DFT results

formula & symmetry & method & result \\
\hline
Hf$_3$CuSi$_3$ & #12 & r2SCAN & Hf 5d partial density of states at the Fermi level per eV per Hf atom 0.55; Cu 3d partial density of states at the Fermi level per eV per Cu atom 0.10; Si 3p partial density of states at the Fermi level per eV per Si atom 0.11 \\
TlIn$_2$Br$_3$ & #11 & r²SCAN+rVV10 & ΔE$_f$ -0.81 eV per atom \\
La$_2$Ni$_4$AlGe$_3$ & #115 & r2SCAN & mean Bader atomic volume of lanthanum 20.5 Å³; mean Bader atomic volume of nickel 16.2 Å³; mean Bader atomic volume of aluminum 9.7 Å³; mean Bader atomic volume of germanium 18.5 Å³ \\
Sn$_2$Te$_3$ & #62 & r²SCAN+rVV10 & K/μ 1.52; longitudinal sound velocity 2.54 km s⁻¹; transverse wave speed c$_T$ 1.50 km s⁻¹; v$_m$ 1.66 km s⁻¹; θ$_D$ 154 K; κ$_{min}$ 0.30 W/(m K) \\
Rb7SmFe6O2(PO4)8 & P-1 & r²SCAN+U & second-order elastic constant C$_{44}$ 36.8 GPa; second-order elastic constant C$_{55}$ 24.2 GPa; second-order elastic constant C$_{66}$ 27.1 GPa; second-order elastic constant C$_{14}$ 6.2 GPa; second-order elastic constant C$_{15}$ -0.7 GPa; second-order elastic constant C$_{16}$ 15.2 GPa \\
La$_3$Rh$_7$Pd$_2$ & #166 & r2SCAN & intensity reflection coefficient at 450 nm 56 %; intensity reflection coefficient at 550 nm 60 %; intensity reflection coefficient at 633 nm 63 %; intensity reflection coefficient at 650 nm 64 % \\
W$_6$Fe$_7$ & #166 & r2SCAN & second-order elastic constant C$_{11}$ 369 GPa; second-order elastic constant C$_{12}$ 171 GPa; second-order elastic constant C$_{13}$ 114 GPa; second-order elastic constant C$_{33}$ 434 GPa; second-order elastic constant C$_{44}$ 105 GPa; second-order elastic constant C$_{14}$ 5.9 GPa \\
Ca$_4$Ag$_5$Ge$_3$ & #8 & r2SCAN & density of states at the Fermi level 0.31 per eV per atom \\